PET-OMAD-S (machine-learned potential) gives Hf1 Si4 V1 (space group Amm2) an average volume per atom of 14 Å^3/atom.

PBEsol gives Ca1 Fe1 Mn1 P2 (space group I$\bar{4}$m2) an E$_{f}$ of -0.9 eV per atom.